The reaction Zn (adatom) + Ga (top layer) → Zn (top layer) + Ga (adatom) (an adatom's exchange into the top layer) on GaN(11-20) surface without adsorbates (surface cell area 1.14 nm²) was studied in transition-state theory on r2SCAN+rVV10 (remark: not checked against measurements), where its base-10 logarithm of the barrier-crossing rate constant in s⁻¹ at 700 °C equals 3.6, its base-10 logarithm of the barrier-crossing rate constant in s⁻¹ at 900 °C equals 5.2 and its base-10 logarithm of the barrier-crossing rate constant in s⁻¹ at 1100 °C equals 6.4. The reaction PH2C(CH3)3(g) → PHC(CH3)3* + H* (dissociative adsorption; PHC(CH3)3 goes to the Ga atom and H to the As atom) at a threefold atom at the trench's edge and the dimer atom that it bears (bare Ga and bare As) on clean GaAs(001) with the β2(2×4) reconstruction (surface cell area 2.55 nm²) was studied in transition-state theory on RPBE//r2SCAN+rVV10 (remark: r2SCAN+rVV10 missed its lab check on barriers), where its log10 of the rate constant in s⁻¹ from the adsorbed state at 400 °C equals 4.8, its log10 of the rate constant in s⁻¹ from the adsorbed state at 550 °C equals 6.3 and its log10 of the rate constant in s⁻¹ from the adsorbed state at 700 °C equals 7.3. Within transition-state theory on HSE06-D3(BJ)//r2SCAN+rVV10 with a ωB97M-V cluster correction, the etch step (*Si)GeCl3 → *SiCl + GeCl2(g) (GeCl2 leaving; once the site has reacted with 2 Cl2; Ge in place of the reacting Si atom) on (2×1) Si(100) with Cl on every dimer atom, one each (surface unit cell of 1.18 nm²) (remark: r2SCAN+rVV10 missed its lab check on barriers; includes the strain of a crowded layer) is found to have a log10 of the unimolecular rate constant in s⁻¹ at 25 °C, intermediate to transition state of 9.9, a log10 of the unimolecular rate constant in s⁻¹ at 250 °C, intermediate to transition state of 11.2 and a log10 of the unimolecular rate constant in s⁻¹ at 600 °C, intermediate to transition state of 11.8. The reaction SiHCl3(g) → SiHCl2* + Cl* (dissociative adsorption) at two bonded surface atoms (bare Ge and bare Ge) on otherwise H-saturated Si(110) (surface cell area 1.25 nm²) was studied in transition-state theory on HSE06-D3(BJ)//r2SCAN+rVV10 (remark: r2SCAN+rVV10 missed its lab check on barriers), where its log10 of the rate constant in s⁻¹ from the adsorbed state at 800 °C equals 9.6 and its log10 of the rate constant in s⁻¹ from the adsorbed state at 1000 °C equals 9.9. The reaction N2H4 → NH2* + NH2* (dissociative adsorption) on bare Ru(0001) (1.01 nm² cell) was studied in transition-state theory on RPBE//r2SCAN+rVV10 (remark: r2SCAN+rVV10 missed its lab check on barriers), where its log10 of the rate constant in s⁻¹ from the adsorbed state at 100 °C equals 10.0, its log10 of the rate constant in s⁻¹ from the adsorbed state at 200 °C equals 10.6, its log10 of the rate constant in s⁻¹ from the adsorbed state at 300 °C equals 11.0 and its log10 of the rate constant in s⁻¹ from the adsorbed state at 400 °C equals 11.3. The reaction Te (adatom) + P (top layer) → Te (top layer) + P (adatom) (an adatom's exchange into the top layer) on InP(110) surface without adsorbates (surface cell area 1.47 nm²) was studied in transition-state theory on HSE06-D3(BJ)//r2SCAN+rVV10 (remark: not checked against measurements; a lower path may exist), where its base-10 logarithm of the barrier-crossing rate constant in s⁻¹ at 400 °C equals 0.4, its base-10 logarithm of the barrier-crossing rate constant in s⁻¹ at 550 °C equals 2.7 and its base-10 logarithm of the barrier-crossing rate constant in s⁻¹ at 700 °C equals 4.3. Within transition-state theory on rev-vdW-DF2//r2SCAN+rVV10, the reaction HfCl4 → HfCl3* + Cl* (dissociative adsorption) on bare surface of amorphous Al2O3 (1.11 nm² surface cell) (remark: r2SCAN+rVV10 missed its lab check on barriers; one patch of a glass that a learned potential made) is found to have a log10 of the rate constant (s⁻¹) for reaction from the adsorbed state at 100 °C of 10.4, a log10 of the rate constant (s⁻¹) for reaction from the adsorbed state at 200 °C of 10.8, a log10 of the rate constant (s⁻¹) for reaction from the adsorbed state at 300 °C of 11.0 and a log10 of the rate constant (s⁻¹) for reaction from the adsorbed state at 400 °C of 11.2. Within transition-state theory on r2SCAN+rVV10, the reaction O-Hf(C5H5)(NMe2)2* + H → O-Hf(C5H5)(NMe2)* + HNMe2 (ligand's removal by a hydrogen atom; following O-H* + HfCp(NMe2)3 → O-Hf(C5H5)(NMe2)2* + HNMe2; the grafted Hf is bonded to one O of the surface) on α-cristobalite SiO2(101) terminated by 4.9 non-geminal single silanol groups per nm² (surface cell area 1.63 nm²) (remark: not checked against measurements; the surface has already gained unpaired spins) is found to have a log10 of the rate constant in s⁻¹ from the adsorbed state at 100 °C of 9.5, a log10 of the rate constant in s⁻¹ from the adsorbed state at 200 °C of 10.3, a log10 of the rate constant in s⁻¹ from the adsorbed state at 300 °C of 10.8 and a log10 of the rate constant in s⁻¹ from the adsorbed state at 400 °C of 11.1. Within transition-state theory on ωB97M-V//r2SCAN+rVV10, the ligand transfer F* + Hacac → acac* + HF, which hands acac to a top Hf atom (originally bonded to 6 F) on amorphous HfF4 (1.39 nm² cell) (remark: r2SCAN+rVV10 missed its lab check on barriers; a higher saddle may lie on the way; one site of one small amorphous model; the products lie above the transition state) is found to have a log10 of the rate constant (s⁻¹) from the adsorbed state at 150 °C of 4.0, a log10 of the rate constant (s⁻¹) from the adsorbed state at 250 °C of 5.6 and a log10 of the rate constant (s⁻¹) from the adsorbed state at 350 °C of 6.7. The reaction O-ZnEt* + O3 → O-Zn(OOOEt)* (oxidant's insertion; following O-H* + ZnEt2 → O-ZnEt* + C2H6; the grafted Zn is bonded to one O and one OH of the surface) on hydroxylated (0001) surface of wurtzite-type ZnO, bearing 5.6 bridging OH groups per square nanometre (surface cell area 1.08 nm²) was studied in transition-state theory on RPBE//r2SCAN+rVV10 (remark: not checked against measurements; an electron probably moves on adsorption; its electronic state is in doubt; one determinant describes ozone poorly; the polar slab has an unscreened field; the surface has already gained unpaired spins), where its log10 of the rate constant in s⁻¹ from the adsorbed state at 100 °C equals 11.0, its log10 of the rate constant in s⁻¹ from the adsorbed state at 200 °C equals 11.5, its log10 of the rate constant in s⁻¹ from the adsorbed state at 300 °C equals 11.9 and its log10 of the rate constant in s⁻¹ from the adsorbed state at 400 °C equals 12.2. The reaction H* + H* → H2(g) (recombinative desorption) at the two atoms of one dimer (Si-H and Si-H) on Si(001)-(2×1):H with one Ga atom at the nearest non-bonded equivalent top-layer site to the reaction site (Ga without H, 2.36 nm² supercell) was studied in transition-state theory on RPBE//r2SCAN+rVV10 (remark: r2SCAN+rVV10 missed its lab check on barriers), where its base-10 logarithm of the barrier-crossing rate constant in s⁻¹ at 400 °C equals -5.0, its base-10 logarithm of the barrier-crossing rate constant in s⁻¹ at 600 °C equals -0.7, its base-10 logarithm of the barrier-crossing rate constant in s⁻¹ at 800 °C equals 1.9 and its base-10 logarithm of the barrier-crossing rate constant in s⁻¹ at 1000 °C equals 3.8. The reaction MoO2Cl2 → MoO2Cl* + Cl* (dissociative adsorption) on clean GaN(10-10) (surface cell area 0.99 nm²) was studied in transition-state theory on r2SCAN+rVV10 (remark: this method missed its lab check on barriers; a higher saddle may lie on the way; the saddle covers only a later part of the step; the saddle may be that of another motion), where its log10 k (s⁻¹) for barrier crossing from the initial state of the path, 100 °C equals 5.6, its log10 k (s⁻¹) for barrier crossing from the initial state of the path, 200 °C equals 7.0, its log10 k (s⁻¹) for barrier crossing from the initial state of the path, 300 °C equals 7.9 and its log10 k (s⁻¹) for barrier crossing from the initial state of the path, 400 °C equals 8.6. The etch step (*N)3SiF + HF(g) + NH3(g) → (*N)2SiF2 + *NH + NH3(g) (HF breaking the Si-N back bond, with NH3 as the proton's relay) on amorphous Si3N4 surface terminated with 4.3 NH2 and 4.3 NH per nm² (cleavage of the 1.74 Å bond of the Si initially coordinated by F at 1.61 Å and N at 1.74, 1.74 and 1.75 Å, cell area 1.16 nm²) was studied in transition-state theory on RPBE//r2SCAN+rVV10 (remark: r2SCAN+rVV10 missed its lab check on barriers; a higher saddle may lie on the way; its edge-sharing tetrahedra may be unusually reactive; one patch of a glass that a learned potential made; one site of one small amorphous model; the surface is metastable, as it has a lower form), where its log10 of the rate constant in s⁻¹ for reaction from the adsorbed state at 25 °C equals -29.6, its log10 of the rate constant in s⁻¹ for reaction from the adsorbed state at 250 °C equals -11.7 and its log10 of the rate constant in s⁻¹ for reaction from the adsorbed state at 600 °C equals -2.2. The reaction O-H* + HfCl4 → O-HfCl3* + HCl (first ligand exchange) on non-crystalline HfO2 with 6.7 surface OH per nm² (surface cell area 1.19 nm²) was studied in transition-state theory on rev-vdW-DF2//r2SCAN+rVV10 (remark: r2SCAN+rVV10 missed its lab check on barriers; one patch of a glass that a learned potential made; the products lie above the transition state), where its log10 of the rate constant in s⁻¹ from the adsorbed state at 100 °C equals -0.8, its log10 of the rate constant in s⁻¹ from the adsorbed state at 200 °C equals 1.9, its log10 of the rate constant in s⁻¹ from the adsorbed state at 300 °C equals 3.7 and its log10 of the rate constant in s⁻¹ from the adsorbed state at 400 °C equals 5.0. Within transition-state theory on rev-vdW-DF2//r2SCAN+rVV10, the reaction F* + H* → HF (ligand's removal by adsorbed hydrogen; following HF → F* + H*) on bare Cu(111) (0.88 nm² cell) (remark: not checked against measurements) is found to have a base-10 logarithm of the barrier-crossing rate constant in s⁻¹ at 100 °C of 0.7, a base-10 logarithm of the barrier-crossing rate constant in s⁻¹ at 200 °C of 3.6, a base-10 logarithm of the barrier-crossing rate constant in s⁻¹ at 300 °C of 5.4 and a base-10 logarithm of the barrier-crossing rate constant in s⁻¹ at 400 °C of 6.8. The reaction H* + H* → H2(g) (recombinative desorption; both atoms leave one Ge atom) with both atoms from the first of two neighbouring top atoms that aren't dimerised (GeH-H and GeH-H) on Ge(001)-(2×1)-H surface with the in-plane lattice strained −1.5% from its unstrained value (surface cell area 2.48 nm²) was studied in transition-state theory on HSE06-D3(BJ)//r2SCAN+rVV10 (remark: r2SCAN+rVV10 missed its lab check on barriers), where its base-10 logarithm of the barrier-crossing rate constant in s⁻¹ at 300 °C equals -0.9, its base-10 logarithm of the barrier-crossing rate constant in s⁻¹ at 400 °C equals 1.3 and its base-10 logarithm of the barrier-crossing rate constant in s⁻¹ at 500 °C equals 2.9.